Compound & Functional & Remark & Bond dissociation energy at 0 K [eV] \\
\hline
gas-phase dissociation NbO(OMe)2 → NbO(OMe) + OCH3 & r2SCAN-D4//ωB97X-D3(BJ) & not checked against measurements & 4.72 \\
gas-phase dissociation Co(allyl)(CO) → Co(allyl) + CO & r2SCAN-D4//ωB97X-D3(BJ) & not checked against measurements & 2.47 \\